{"formula": "ordered Ga0.25Al0.75N", "sg": "Cm, monoclinic", "case": "(0 1 0) slab, 4.7 Å film", "xc": "DFT-PBE", "EA [eV]": 3.65}
{"formula": "hexagonal delafossite copper scandium oxide", "case": "(11-20) slab, 8.0 Å film", "xc": "DFT-PBE", "EA [eV]": 2.07}
{"formula": "InGaAlAs3", "sg": "Imm2, orthorhombic", "case": "(0 1 0) slab, 8.3 Å film", "xc": "DFT-PBE", "EA [eV]": 3.93}
{"formula": "C (carbon)", "sg": "Fd-3m, cubic", "case": "(1 1 1) slab, 16.5 Å film, hydrogen-capped", "xc": "DFT-PBE", "EA [eV]": 0.82}
{"formula": "zinc-blende GaN", "sg": "F-43m", "case": "(110) surface, 9.6 Å film", "xc": "PBE+D3(BJ)", "EA [eV]": 4.26, "lab value": "GaN (P63mc): electron affinity 4 eV"}
{"formula": "tetragonal dicopper sulfide", "case": "(0 0 1) slab, 7.8 Å film", "xc": "DFT-PBEsol", "EA [eV]": 3.78, "lab value": "Cu2S (phase not stated): electron affinity 4.3 eV"}
{"formula": "zinc-blende Si0.5Ge0.5", "case": "(1 1 0) slab, 9.8 Å film, hydrogen-capped", "xc": "DFT (r2SCAN)", "EA [eV]": 3.33}
{"formula": "Janus PtSSe", "sg": "P3m1", "case": "sheet, 1 layer", "xc": "DFT (LDA)", "remark": "doubtful", "EA [eV]": 4.99}
{"formula": "Ga2Al3Sb5", "sg": "Imm2", "case": "(100) surface, 4.4 Å film", "xc": "DFT (r2SCAN)", "EA [eV]": 3.70}
{"formula": "WMoO6", "sg": "Pm", "case": "sheet, 1 layer", "xc": "r2SCAN+rVV10", "remark": "doubtful", "EA [eV]": 7.75}
{"formula": "ilmenite-type NaNbO3", "sg": "R-3", "case": "(10-11) surface, 4.5 Å film", "xc": "DFT (r2SCAN)", "EA [eV]": 2.49}
{"formula": "BN (boron nitride)", "sg": "P-6m2, hexagonal", "case": "2D sheet, 1 layer", "xc": "hybrid DFT (HSE06)", "EA [eV]": 0.96, "lab value": "BN (cubic, F-43m): electron affinity -0.3 eV"}
{"formula": "Ga3PAs2", "sg": "P3m1, trigonal", "case": "(11-20) slab, 3.9 Å film", "xc": "PBE0@PBE", "EA [eV]": 3.03}
{"formula": "CaZrSb2", "sg": "R-3m, rhombohedral", "case": "(11-20) slab, 8.4 Å film", "xc": "PBE+rVV10L", "EA [eV]": 3.99}
{"formula": "ordered Sb2S1.5Te1.5", "case": "2D sheet", "xc": "DFT-PBEsol", "remark": "doubtful", "EA [eV]": 4.96}
{"formula": "MoSTe", "sg": "R3m, rhombohedral", "case": "2D sheet, 2 layers", "xc": "HSE06@PBE", "remark": "doubtful", "EA [eV]": 2.99}
{"formula": "SnGe2C3", "sg": "Imm2", "case": "(010) surface, 10.0 Å film, hydrogen-capped", "xc": "DFT (r2SCAN)", "EA [eV]": 2.20}
{"formula": "SnSiO4", "sg": "Pmn21", "case": "(100) surface, 4.5 Å film", "xc": "DFT-PBE", "EA [eV]": 6.87}
{"formula": "hübnerite (manganese tungsten oxide)", "case": "(0 0 1) slab, 10.0 Å film", "xc": "DFT-PBE", "EA [eV]": 4.26}
{"formula": "ZrO2 (zirconium(IV) oxide)", "case": "film with its surfaces parallel to the (100) planes, about 10 Å thick, with Se for the outermost O", "xc": "DFT-PBEsol", "EA [eV]": 5.08}
{"formula": "GeSb2Te4 (GST-124)", "sg": "R3m, rhombohedral", "case": "2D sheet, 1 layer", "xc": "DFT (r2SCAN)", "remark": "doubtful", "EA [eV]": 4.13}
{"formula": "ST12 germanium", "case": "(0 0 1) slab, 5.3 Å film, hydrogen-capped", "xc": "HSE06@PBE", "EA [eV]": 3.14}
{"formula": "h-magnesium monoxide", "case": "(0001) slab, 12.7 Å film", "xc": "hybrid DFT (HSE06)", "EA [eV]": 1.86, "lab value": "MgO (rocksalt, Fm-3m): electron affinity 0.85 eV (300 K)"}
{"formula": "PbZnO2", "sg": "P4mm, tetragonal", "case": "2D sheet, 4 layers", "xc": "DFT (r2SCAN)", "remark": "doubtful", "EA [eV]": 4.16}
{"formula": "HfSSe", "case": "neutral Se on the S site (site 1 of 3) in a sheet, 27-atom cell", "xc": "DFT-PBEsol", "EA [eV]": 5.08}
{"formula": "GaAs (gallium monoarsenide)", "case": "(1 1 0) slab, 12.2 Å film", "xc": "HSE06@PBE", "EA [eV]": 3.86, "lab value": "electron affinity 4.07 eV (single crystal, (110) face, photoelectric threshold minus gap)"}
{"formula": "AlOCl", "sg": "Pmmn", "case": "sheet, 1 layer", "xc": "DFT (LDA)", "EA [eV]": 2.34}
{"formula": "beta-trisilicon tetranitride", "case": "(0001) slab, 4.3 Å film", "xc": "DFT (LDA)", "EA [eV]": 4.82, "lab value": "Si3N4 (amorphous): electron affinity 2 eV"}
{"formula": "α-cristobalite silicon(IV) oxide", "case": "(0 0 1) slab, 8.8 Å film", "xc": "DFT (LDA)", "EA [eV]": 4.74, "lab value": "SiO2 (amorphous): electron affinity 0.9 eV (300 K, approximate)"}
{"formula": "LiGaTe2 (lithium gallium ditelluride)", "sg": "R3m, rhombohedral", "case": "(11-20) slab, 11.0 Å film", "xc": "DFT (r2SCAN)", "EA [eV]": 4.48}
{"formula": "Ge2SiC", "sg": "P3m1, trigonal", "case": "(11-20) slab, 3.6 Å film", "xc": "PBE+D3(BJ)", "EA [eV]": 4.37}
{"formula": "MgPbS2", "sg": "Pmmn, orthorhombic", "case": "(0 1 0) slab, 17.1 Å film", "xc": "DFT (LDA)", "EA [eV]": 3.49}